Simulation summary

compound, case, functional, remark, result
OH-terminated amorphous HfO2 (6.7 OH nm⁻²), "F atom (bonded to Ta, and to Hf of the surface; F-Ta 2.11 Å, F-surface Hf 2.18 Å) of intact adsorbed TaF5, adsorbate coverage of 0.84 per nm²", r2SCAN ΔSCF on r2SCAN+rVV10 geometries, "its lab check passed, but had no case like this; one small patch, and a learned potential made the glass", "F 1s binding energy (referenced to the vacuum level of the adsorbate-free surface, calibrated to one measured line) 689.77 eV"
"NH2- and H-passivated Si(100)-2×1 (one of each per dimer, NH2 lining one side of the row and H the other)", "F atom (in F4S, which has no bond to the surface; bonded to S; accepting an H bond from N; one of 2 alike) of reacted SF6 (split into F4S (with no bond to the surface) and 2 × F (on Si)), adsorbate coverage of 0.85 per nm²", HSE06 ΔSCF on r2SCAN+rVV10 geometries, "its lab check passed, but had no case like this; other products may be lower", "F 1s binding energy (referenced to the vacuum level of the adsorbate-free surface, calibrated to one measured line) 690.30 eV"
clean (10-10) surface of wurtzite ZnO, "F atom (bonded to 2 Zn of the surface) of reacted HF (split into F (on Zn) and H (on O)), adsorbate coverage of 0.75 per nm²", PBEsol ΔSCF on r2SCAN+rVV10 geometries, "its lab check passed, but had no case like this; other products may be lower", "F 1s binding energy (referenced to the vacuum level of the adsorbate-free surface, calibrated to one measured line) 688.90 eV"
"amorphous Si2N2O slab with 1.7 NH2/nm², 3.4 OH/nm² and 3.4 NH/nm² on its surface", "F atom (bonded to C; one of 6 alike) of intact adsorbed hexafluoroacetylacetone (enol), adsorbate coverage of 0.85 per nm²", PBEsol ΔSCF on r2SCAN+rVV10 geometries, "its lab check passed, but had no case like this; one small patch, and a learned potential made the glass; the surface is metastable, as it has a lower form; at best metastable, as a reacted form is lower", "F 1s binding energy (referenced to the vacuum level of the adsorbate-free surface, calibrated to one measured line) 693.13 eV"
bare Ir(111) slab, "F atom (in F5W; bonded to W, and to Ir of the surface; one of 2 alike) of the adsorbed product of the step WF6 → WF5* + F*, adsorbate coverage of 0.98 per nm²", PBEsol ΔSCF on r2SCAN+rVV10 geometries, "its lab check passed, but had no case like this; the product may have lower forms", "F 1s core-level binding energy (CLBE, Fermi-level reference, aligned to one measured peak) 683.99 eV"
bare W(110) slab, "F atom (in F4W; bonded to W, and to W of the surface; F-W 1.99 Å, F-surface W 2.12 Å) of the adsorbed product of the step WF5* → WF4* + F* (earlier: WF6 dissociates at its bond to F), adsorbate coverage of 0.88 per nm²", PBEsol ΔSCF on r2SCAN+rVV10 geometries, "its lab check passed, but had no case like this; the product may have lower forms", "F 1s core-level binding energy (CLBE, Fermi-level reference, aligned to one measured peak) 685.27 eV"
clean AlN(10-10) slab, "F atom (bonded to C; F-C 1.33 Å) of intact adsorbed octafluorocyclobutane, adsorbate coverage of 1.08 per nm²", r2SCAN ΔSCF on r2SCAN+rVV10 geometries, "its lab check passed, but had no case like this; less sure, as electrons probably drifted into a level that the hole pulls down", "F 1s binding energy (referenced to the vacuum level of the adsorbate-free surface, calibrated to one measured line) 694.28 eV"
β-Ga2O3 (010) surface without adsorbates, "F atom (in F3Si; bonded to Si; one of 2 alike) of reacted SiF4 (split into F3Si (on Ga and O) and F (on Ga)), adsorbate coverage of 0.73 per nm²", PBEsol ΔSCF on r2SCAN+rVV10 geometries, "its lab check passed, but had no case like this; the surface is metastable, as it has a lower form; other products may be lower", "F 1s binding energy (referenced to the vacuum level of the adsorbate-free surface, calibrated to one measured line) 693.25 eV"
β-Si3N4 (0001) surface without adsorbates, "F atom (bonded to Si of the surface; one of 3 alike) of reacted NF3 (split into N (on N) and 3 × F (on Si)), adsorbate coverage of 0.67 per nm²", r2SCAN ΔSCF on r2SCAN+rVV10 geometries, "its lab check passed, but had no case like this; the surface is metastable, as it has a lower form; other products may be lower", "F 1s binding energy (referenced to the vacuum level of the adsorbate-free surface, calibrated to one measured line) 691.51 eV"
atomistic model 4 of SiO2 on the basal planes of 4H-SiC, added F atom (bonded to 1 Si at 1.78 Å; 0.6 Å into the amorphous SiO2 from the interface at the Si face (0001) of 4H-SiC) at a regular C-C bond with added 2 F (charge -2; 0.2 Å into the amorphous SiO2 from the interface at the Si face (0001) of 4H-SiC) in a stack, r2SCAN ΔSCF on HSE06 geometries, atoms' shifts narrowly missed their lab check; one small model of the interface; the passivant doesn't stay bonded at the defect, "F 1s BE (vs. 4H-SiC VBM, calibrated to one measured line) 682.36 eV"
bare 4H-SiC(11-20), "F atom (bonded to Si of the surface) of reacted HF (split into F (on Si) and H (on C)), coverage 0.93 per nm²", r2SCAN ΔSCF on r2SCAN+rVV10 geometries, other products may be lower, "F 1s binding energy (referenced to the vacuum level of the adsorbate-free surface, calibrated to one measured line) 690.61 eV"
bare hexagonal La2O3(0001), "F atom (in F4S; bonded to S, and to La of the surface; F-S 1.58 Å, F-surface La 3.00 Å) of reacted SF6 (split into F4S (on La) and 2 × F (on La)), coverage 0.83 per nm²", PBEsol ΔSCF on r2SCAN+rVV10 geometries, "its lab check passed, but had no case like this; other products may be lower; a little less sure, as it converged slowly", "F 1s binding energy (referenced to the vacuum level of the adsorbate-free surface, calibrated to one measured line) 692.92 eV"
clean GaAs(110) slab, "F atom (bonded to B; F-B 1.38 Å; one of 2 alike) of intact adsorbed BF3, adsorbate coverage of 0.74 per nm²", HSE06 ΔSCF on r2SCAN+rVV10 geometries, "its lab check passed, but had no case like this", "F 1s binding energy (referenced to the vacuum level of the adsorbate-free surface, calibrated to one measured line) 690.84 eV"
clean InP(110) slab, "F atom (bonded to In of the surface) of the adsorbed product of the step WF6 → WF5* + F*, adsorbate coverage of 0.68 per nm²", r2SCAN ΔSCF on r2SCAN+rVV10 geometries, "its lab check passed, but had no case like this; the product may have lower forms", "F 1s binding energy (referenced to the vacuum level of the adsorbate-free surface, calibrated to one measured line) 687.45 eV"
OH-terminated MgO(111) with a bridging OH density of 13.1 nm⁻², "F atom (in CF; bonded to C) of reacted CF2 (split into CHFO (with OH from the slab, with no bond to the surface) and F (on Mg)), adsorbate coverage of 1.09 per nm²", HSE06 ΔSCF on r2SCAN+rVV10 geometries, "its lab check passed, but had no case like this; other products may be lower; less sure, as electrons probably drifted into a level that the hole pulls down", "F 1s binding energy (referenced to the vacuum level of the adsorbate-free surface, calibrated to one measured line) 690.95 eV"
O(2×2)/Ru(0001) surface with hcp-site O at 1/4 ML coverage, "F atom (bonded to C) of intact adsorbed CH2F2, adsorbate coverage of 0.99 per nm²", r2SCAN ΔSCF on r2SCAN+rVV10 geometries, "its lab check passed, but had no case like this", "F 1s core-level binding energy (CLBE, Fermi-level reference, aligned to one measured peak) 687.57 eV"